Computed values

compound & space group & case & method & theoretical Kane energy of the transition across the least direct gap [eV] \\
\hline
Ca$_4$NCl$_5$ & C2/m & gap: HSE06, wavelength: 589, thickness: 500 & r²SCAN & 0.55 \\
CdBeS$_2$ & Pna2$_1$ & gap: HSE06, wavelength: 589, thickness: 500 & r²SCAN & 2.36 \\
CsTlO & C2/m & gap: HSE06, wavelength: 589, thickness: 500 & r²SCAN & 0.56 \\
Ba$_3$Ga$_2$O$_6$ & I4/mmm & gap: HSE06, wavelength: 589, thickness: 500 & r²SCAN & 2.33 \\